- cubic Co₂Cr₃N [P4₁32, #213]: r2SCAN meta-GGA chromium 3d occupation number per atom 4.9, centroid of the occupied Cr 3d PDOS (EF = 0) -2.35 eV, cobalt 3d occupation number per atom 7.7, centroid of the occupied Co 3d PDOS (EF = 0) -2.52 eV, nitrogen 2p occupation number per atom 4.2, centroid of the occupied N 2p PDOS (EF = 0) -5.88 eV